Calculated properties

* orthorhombic Si2CN4 (Aea2), As_{i}: G₀W₀@r2SCAN + r2SCAN relaxation energies (remark: a lower state may be missing; the host's gap may be too narrow; not converged with the cell's size; not checked against measurements) transition level above valence band (+1/0) 2.84 eV, transition level above valence band (0/-1) 3.55 eV
* the aqueous equilibrium [Nb(C4H4O6)(OH)3(H2O)] ⇌ [NbO(C4H4O6)(OH)2]⁻ + H2O + H⁺, ligand, in any protonation state: L-tartrate: PBE0-D3(BJ)/SMD//B3LYP-D4 with no outer waters and a literature proton hydration energy (remark: the same calculation in ωB97M-V/SMD missed its lab check; the method's mean absolute error on like measurements is 4.1 log units) pKa at 25 °C 2.4
* zinc-blende GaAs (F-43m), interstitial Cu, charge +1, no free-carrier scattering, 1e20 defects/cm³: r2SCAN + T-matrix and Boltzmann transport (remark: this method missed its lab check on dopants that give free carriers; the defect's scattering is probably a little low; rough, as an atom is too loosely held to be harmonic) lattice thermal conductivity at 300 K (free paths limited by boundaries to 20 nm) 5.77 W/(m K), lattice thermal conductivity at 300 K (free paths limited by boundaries to 100 nm) 11.4 W/(m K), lattice thermal conductivity at 300 K (free paths limited by boundaries to 1000 nm) 19.4 W/(m K)
* gaseous CF2ClBr, name: bromochlorodifluoromethane: PBE0-D3(BJ)//ωB97X-D3(BJ) (remark: not checked against measurements) adiabatic electron affinity 1.13 eV, anion vertical detachment energy 2.99 eV
* gas-phase dissociative ionization e⁻ + ZrCl3(OMe) → ZrCl3 + OCH3⁺ (rearranged) + 2 e⁻: CCSD(T)//ωB97X-D3(BJ) (remark: not checked against measurements) thermochemical threshold energy at 0 K 12.26 eV
* CH3C(C)CH2/Ru(0001) adsorption system: optB88-vdW//rev-vdW-DF2 (remark: the same calculation in rev-vdW-DF2 missed its lab check) formation energy (against CH4(g) and H2(g)) 2.66 eV
* SiO2 (amorphous, surface OH: 4.1 nm⁻²), band of the Si-H stretch of SiH bonded to Cl and two O (one mode per cell) at the reacting site after the step O-SiHCl2* + H2O → O-SiHCl(OH)* + HCl (earlier: SiHCl3 binds at O-H and loses Cl as HCl), cell area 1.5 nm²: r2SCAN+rVV10 (remark: one small patch, and a learned potential made the glass; the product may have lower forms) mean length of the stretching bonds 1.463 Å, Cartesian force constant between the bond's two atoms (along the bond) 18.4 eV/Å²
* C-for-S substitution in a freestanding monolayer of GaS: r2SCAN+rVV10 + SOC (remark: such values missed their lab check) transition level above valence band (+2/+1) -0.60 eV, transition level below conduction band (+2/+1) 3.41 eV, transition level relative to the vacuum level (+2/+1) -7.09 eV, transition level above valence band (+1/0) -0.06 eV, transition level below conduction band (+1/0) 2.86 eV, transition level relative to the vacuum level (+1/0) -6.55 eV
* amorphous oxide of In and Ga in the atomic ratio 3:1, In atom (bonded to 5 O at 2.07 to 2.32 Å) (the lower in coupling of 2 such), melt-quench model no. 4, without defects: HSE06 on r2SCAN geometries (remark: such values missed their lab check, which had only other elements; a learned potential made the glass) quadrupole coupling C_Q of ¹¹⁵In -220 MHz
* MoO2Br2 (Cc): rev-vdW-DF2 (remark: has imaginary modes) volume 22.8 Å³/atom
* adsorbed Mo(c-CCHCHCHCHCH)(CO)3 on Mo(110): rev-vdW-DF2 net Bader charge on the adsorbate -2.67 e, work function change on adsorption (one adsorbate per 1.75 nm²) -0.11 eV, highest harmonic wavenumber of the adsorbate 3095 cm-1
* formation of NiH(SiH3)(CO)3 from Ni(CO)3 and SiH4 by gas-phase oxidative addition: ωB97M-V//ωB97X-D3(BJ) (remark: this method missed its lab check on transition metals' reaction enthalpies; a species has a lower, rearranged form) reaction enthalpy at 298 K 26.1 kJ/mol, Gibbs energy of reaction at 100 °C and 1 bar 80.0 kJ/mol, Gibbs energy of reaction at 200 °C and 1 bar 94.7 kJ/mol, Gibbs energy of reaction at 300 °C and 1 bar 109.3 kJ/mol, Gibbs energy of reaction at 400 °C and 1 bar 123.6 kJ/mol
* SiMe3(OMe) adsorbed on bare RuO2(110), coverage 0.85 per nm², reacted: split into SiC3H9 (on O) and CH3O (on Ru), 1 Si-O bond opened: vdW-DF2 (remark: the same calculation in r2SCAN+rVV10 missed its lab check; other products may be lower) reactive adsorption energy from the gas (negative if exothermic) -1.93 eV
* o-Hf0.5Zr0.5O2(100)/a-SiO2 heterostructure, Zr atom (bonded to 6 O at 1.99 to 2.20 Å; 2.4 Å from the defect's centre; 3.8 Å into the orthorhombic Hf0.5Zr0.5O2 from the interface) at an O vacancy (charge +2; 3.0 Å into the orthorhombic Hf0.5Zr0.5O2 from the interface) in a stack: r2SCAN ΔSCF on HSE06 geometries (remark: atoms' shifts narrowly missed their lab check; one small model of the interface; the alloy is an ordered stand-in) core-level Zr 3d binding-energy shift (relative to the mean line inside the orthorhombic Hf0.5Zr0.5O2 without the defect) 0.31 eV
* reaction TiCl4(g) + SiCl4(g) + 4 H2(g) → TiSi(s) + 8 HCl(g): ωB97M(2) with measured sublimation enthalpies and rev-vdW-DF2's formation energy of the solid (remark: the same calculation in ωB97M-V missed its lab check) reaction enthalpy at 298 K 5.49 eV
* the gas-phase reaction Pt(acnac)2 → Pt(acnac) + acnac, acnac: 4-methylamino-3-penten-2-onato: a collision-limit estimate on r2SCAN-D4//PBE0-D3(BJ) (remark: not checked against measurements) log10 of an upper bound on the high-pressure rate constant in s⁻¹ (200 °C) -29.0, log10 of an upper bound on the high-pressure rate constant in s⁻¹ (300 °C) -20.0, log10 of an upper bound on the high-pressure rate constant in s⁻¹ (400 °C) -13.7